Simulation summary

When initially bare InP(110), after adsorbing 10.9 H per nm² (1.47 nm² cell) is calculated with r2SCAN+rVV10 (remark: a rebuilt layer, which a real surface needn't reach; from a provisional projection), the average ICOHP of the intact P–In back bonds before surface modification (lifted surface P bonded to 3 added H) is -5.07 eV and the mean ICOHP of unbroken P–In backbonds after surface modification (lifted surface P bound to 3 added H) is -3.21 eV.